Simulation summary

Si substituting for As in rock-salt AlAs (1/27 substitution) was studied in LAK (remark: doubtful), where its D(E) averaged from about 0.4 eV below to about 0.4 eV above EF equals 0.286 states/eV per atom. A film, in (111) orientation, of SrBi3 (thickness of about 12 Å, with substitution of the outermost Bi by Tl) was studied in PW91, where its workfunction equals 3.18 eV.